Crystal & Symmetry & System & Functional & Change in volume [%] \\
\hline
trigonal Al$_2$YbGdO$_6$ & P$\bar{3}$m1 & at 2.5 GPa & PBEsol & -1.288 \\
rhombohedral Lu$_2$YScO$_6$ & R32 & at 3 GPa & PBEsol & -2.046 \\
hexagonal CdS (cadmium monosulfide) & P6$_3$mc & at 1.5 GPa & PBE & -2.610 \\
alpha-cobalt metal & P6$_3$/mmc & at 15 GPa & PBEsol & -5.202 \\
rhombohedral NaYF$_4$ (sodium yttrium tetrafluoride) & R$\bar{3}$m & at 5 GPa & LDA & -6.576 \\
tetragonal ZrTiO$_4$ (zirconium titanate) & P$\bar{4}$m2 & at 20 GPa & r2SCAN & -8.427 \\
tetragonal MoWO$_6$ & P4/mmm & at 12 GPa & PBEsol & -4.497 \\
Ag3AsSe3 & R3c & at 4.5 GPa & r2SCAN & -11.03 \\
CuPt-ordered AlInP$_2$ & R3m & at 2 GPa & PBEsol & -2.466 \\
SrNi2Ge2 & I4/mmm & at 3 GPa & PBE & -3.678 \\
rhombohedral Ga$_2$InScO$_6$ & R3 & at 12 GPa & PBEsol & -5.820 \\
trigonal C$_5$Si$_7$ & P3m1 & at 3 GPa & PBEsol & -1.626 \\